{"compound": "SiBr2I2 on tetragonal MoSi2(112) with Si termination", "method": "rev-vdW-DF2", "remark": "an adsorbate has partly split", "minimum adsorbate–surface Br–Si distance [Å]": 2.52, "minimum adsorbate–surface I–Si distance [Å]": 2.58, "d_max(Br-Si) within the adsorbate [Å]": 2.53, "d_max(Si-I) within the adsorbate [Å]": 3.09}
{"compound": "Br2 on an initially clean (010) face of NiSi, orthorhombic Pnma cell, shortest axis b", "system": "coverage 0.89 per nm², reacted: split into 2 × Br (on Si), 1 Br-Br bond opened", "method": "r2SCAN+rVV10", "remark": "the thin slab distorts; the surface is metastable, as it has a lower form", "shortest Br-Si bond length between adsorbate and surface [Å]": 2.26}